{"formula": "HfTaAg (110) surface", "sg": "P4/nmm, tetragonal", "case": "14.4 Å thick film", "xc": "DFT (PBEsol)", "electronic density of states near the Fermi level (within about 0.2 eV) [states/eV per atom]": 0.866}
{"formula": "Na2H2Ni3P2O10", "sg": "P-1, triclinic", "case": "point defect S_O (site 3 of 4), 1 out of 20", "xc": "DFT-LDA", "total spin moment per cell [μ_B]": 12, "largest single-site spin moment (m_max) [μ_B]": 1.561}
{"formula": "Zr2CrN3", "sg": "Immm", "case": "(001) surface, 9.3 Å film", "xc": "HSE06 hybrid DFT", "remark": "doubtful: it includes the strain energy of another functional's geometry", "E_surf [J m-2]": 2.81}
{"formula": "ZrAgZn2", "sg": "Fm-3m", "case": "Al substituting for Zn, 1 in 16", "xc": "BLYP", "remark": "doubtful: it includes the strain energy of another functional's geometry", "substitution energy [eV]": -0.08}
{"formula": "Au5Cu4Ga2", "sg": "C2/m, monoclinic", "xc": "DFT (PBEsol)", "cell volume per atom [Å^3/atom]": 14.7}
{"formula": "MnRu5", "sg": "Amm2, orthorhombic", "xc": "DFT (PBEsol)", "lattice parameter along the a axis [Å]": 4.196, "cell length b [Å]": 2.667, "unit-cell parameter c [Å]": 13.81, "D_calc [g/cm3]": 12.04, "⟨d_NN⟩ [Å]": 2.591, "mean Ru–neighbor distance (12 nearest neighbors) [Å]": 2.636}
{"formula": "ZrS2I2", "sg": "C2/m", "case": "neutral Zr vacancy, 30-atom cell", "xc": "r2SCAN meta-GGA", "total spin moment per cell [μ_B]": 1.974, "largest single-site spin moment (m_max) [μ_B]": 0.375}
{"formula": "ordered Hf0.5Ti0.5Br3", "sg": "P-31m, trigonal", "case": "neutral point defect V_Br, 24-atom host supercell, chemical potentials taken from the elemental phases", "xc": "rVV10", "ΔE_f [eV]": 3.47}
{"formula": "YRh4Si2", "sg": "P4_2/mnm, tetragonal", "case": "point defect Sb_Si, 1 out of 8", "xc": "r2SCAN+SOC", "electronic density of states near the Fermi level (within about 0.4 eV) [states/eV per atom]": 0.595}
{"formula": "Mg8AuAl2", "sg": "Immm", "case": "(001) surface, 21.4 Å film", "xc": "rev-vdW-DF2", "remark": "doubtful: it includes the strain energy of another functional's geometry", "E_surf [J m-2]": 0.79}
{"formula": "Mg5Zn2In", "sg": "Fmmm, orthorhombic", "case": "neutral point defect Zn_In, 32-atom host supercell, chemical potentials taken from the elemental phases", "xc": "vdW-DF", "remark": "doubtful: it includes the strain energy of another functional's geometry", "ΔE_f [eV]": -0.40}
{"formula": "MnIr2Al4", "case": "(0001) film, about 13 Å thick (on the ordered crystal's own axes), with In for the outermost Al", "xc": "DFT (PBEsol)", "electronic density of states near the Fermi level (within about 0.2 eV) [states/eV per atom]": 0.436, "spin polarization near E_F [%]": -32.91, "largest single-site spin moment (m_max) [μ_B]": 3.139}